{"formula": "beta-rubidium silanide", "xc": "r2SCAN+D3(BJ)", "directionally averaged hole effective mass (harmonic mean) [m0]": 1.119}
{"formula": "Ba3PbO4 (barium lead oxide)", "sg": "Amm2, #38", "xc": "vdW-DF-C09", "directionally averaged hole effective mass (harmonic mean) [m0]": 0.402}
{"formula": "Sb2SeTe2", "sg": "P2/m, #10", "xc": "r2SCAN+D3(BJ)", "directionally averaged hole effective mass (harmonic mean) [m0]": 0.175, "Hill shear modulus [GPa]": 17.43, "Young's modulus E in the Hill approximation [GPa]": 43.23, "VRH Poisson's ratio": 0.240}
{"formula": "Pb5S3Se2", "sg": "I4/mmm", "xc": "r2SCAN+rVV10", "directionally averaged hole effective mass (harmonic mean) [m0]": 0.140}
{"formula": "Cs2LiAgTiTe4", "sg": "P2, #3", "xc": "r2SCAN", "directionally averaged hole effective mass (harmonic mean) [m0]": 1.274}
{"formula": "CsKMg2SbAs", "sg": "Imm2", "xc": "HSE06", "directionally averaged hole effective mass (harmonic mean) [m0]": 0.547, "Hill shear modulus [GPa]": 12.58, "Young's modulus E in the Hill approximation [GPa]": 30.57, "alloy formation enthalpy from the P4mm parent compounds CsKMg2Sb2 and CsKMg2As2 [meV atom⁻¹]": 8.321, "VRH Poisson's ratio": 0.215, "aggregate compressional wave velocity V_P [km s⁻¹]": 3.132}
{"formula": "Cd4HgTeSSe3", "sg": "Pm", "xc": "r2SCAN", "directionally averaged hole effective mass (harmonic mean) [m0]": 0.159, "alloy formation enthalpy from the R3m parent compounds Cd4HgS2Se3 and Cd4HgTe2Se3 [meV atom⁻¹]": 0.066}
{"formula": "MoGaO3 (molybdenum gallium oxide)", "sg": "C2/c, #15", "xc": "r2SCAN+rVV10", "remark": "not the ground state; doubtful", "directionally averaged hole effective mass (harmonic mean) [m0]": 4.612}
{"formula": "zinc silicate (Zn2SiO4)", "sg": "I-42m, #121", "xc": "LDA", "directionally averaged hole effective mass (harmonic mean) [m0]": 1.859}
{"formula": "Na4Zn2TiSnS2Se6", "sg": "Cm", "xc": "HSE06", "remark": "doubtful", "directionally averaged hole effective mass (harmonic mean) [m0]": 1.008}
{"formula": "CsRbPdH4 (cesium rubidium palladium hydride)", "sg": "I-4m2, #119", "xc": "HSE06", "remark": "doubtful", "directionally averaged hole effective mass (harmonic mean) [m0]": 7.391}
{"formula": "CdGa2GeN4", "sg": "I-42m, #121", "xc": "PBEsol", "directionally averaged hole effective mass (harmonic mean) [m0]": 0.353, "Hill shear modulus [GPa]": 87.35, "Young's modulus E in the Hill approximation [GPa]": 224.4, "C11 [GPa]": 251.6, "C12 [GPa]": 135.6, "C13 [GPa]": 141.3}
{"formula": "Rb2Al2Se3S", "sg": "P1, #1", "xc": "PBEsol", "directionally averaged hole effective mass (harmonic mean) [m0]": 1.235, "Hill shear modulus [GPa]": 7.79, "Young's modulus E in the Hill approximation [GPa]": 20.04, "maximum zone-centre phonon frequency ω_max of the modelled cell [cm⁻¹]": 474.9, "median optical excitation energy [eV]": 6.277, "alloy formation enthalpy from the C2/c parent compounds RbAlS2 and RbAlSe2 [meV atom⁻¹]": 1.868}
{"formula": "Ba2SI2", "sg": "C2/m, #12", "xc": "r2SCAN+D3(BJ)", "directionally averaged hole effective mass (harmonic mean) [m0]": 0.846}
{"formula": "Ga2PAs", "sg": "P21/m, #11", "xc": "HSE06", "directionally averaged hole effective mass (harmonic mean) [m0]": 0.201}
{"formula": "MgAg2GeSe4", "sg": "C2, #5", "xc": "LDA", "directionally averaged hole effective mass (harmonic mean) [m0]": 0.195}
{"formula": "tritin tetroxide (Sn3O4)", "sg": "P21/c, #14", "xc": "mBJ", "directionally averaged hole effective mass (harmonic mean) [m0]": 2.117}
{"formula": "AlSiO3", "sg": "P-31m, #162", "xc": "LAK", "directionally averaged hole effective mass (harmonic mean) [m0]": 0.895}
{"formula": "As2OSe2", "sg": "C2/m, #12", "xc": "HSE06+D3", "remark": "doubtful", "directionally averaged hole effective mass (harmonic mean) [m0]": 0.595}
{"formula": "Mo3S2SeTe3", "sg": "Cm", "xc": "r2SCAN+rVV10", "directionally averaged hole effective mass (harmonic mean) [m0]": 1.149}
{"formula": "Cd2Zn4STe2Se3", "sg": "Cm", "xc": "r2SCAN", "directionally averaged hole effective mass (harmonic mean) [m0]": 0.264, "alloy formation enthalpy from the Cm parent compounds Cd2Zn4STe5 and Cd2Zn4SSe5 [meV atom⁻¹]": 4.085}
{"formula": "Li2Y2IBr7", "sg": "Cm, #8", "xc": "LDA", "remark": "doubtful", "directionally averaged hole effective mass (harmonic mean) [m0]": 1.196}
{"formula": "V2MnBr6 (vanadium manganese bromide)", "sg": "C2/m, #12", "case": "atomically thin sheet, 1 layer", "xc": "r2SCAN+rVV10", "remark": "not the ground state; doubtful", "directionally averaged hole effective mass (harmonic mean) [m0]": 4.706}
{"formula": "Sn4GeS4Se6", "sg": "Cm", "case": "sheet, 1 layer", "xc": "LDA", "directionally averaged hole effective mass (harmonic mean) [m0]": 0.312}
{"formula": "K2NaSbO4", "sg": "I-4, #82", "xc": "PBEsol", "remark": "doubtful", "directionally averaged hole effective mass (harmonic mean) [m0]": 8.460}
{"formula": "Ca2Pb4Se3S3", "sg": "Pmmm", "xc": "PBEsol", "directionally averaged hole effective mass (harmonic mean) [m0]": 0.248, "median optical excitation energy [eV]": 3.389}
{"formula": "CuBiO3", "sg": "P21/c", "xc": "r2SCAN", "directionally averaged hole effective mass (harmonic mean) [m0]": 1.488}
{"formula": "Bi2InO4F", "sg": "C2/m, #12", "xc": "vdW-DF-cx", "directionally averaged hole effective mass (harmonic mean) [m0]": 1.512}
{"formula": "RbKCa2Sb2 (rubidium potassium calcium antimonide)", "sg": "P4mm, #99", "xc": "HSE06", "directionally averaged hole effective mass (harmonic mean) [m0]": 2.273}
{"formula": "PbAl2ZrO6 (lead aluminum zirconium oxide)", "sg": "P-3m1, #164", "xc": "r2SCAN-L", "directionally averaged hole effective mass (harmonic mean) [m0]": 1.565}
{"formula": "InGa3Se4 (indium gallium selenide)", "sg": "P2/m, #10", "case": "atomically thin sheet, 2 layers", "xc": "PBEsol+D3(BJ)", "directionally averaged hole effective mass (harmonic mean) [m0]": 2.605}
{"formula": "Al2SiSe", "sg": "I-42d", "xc": "r2SCAN", "directionally averaged hole effective mass (harmonic mean) [m0]": 0.565}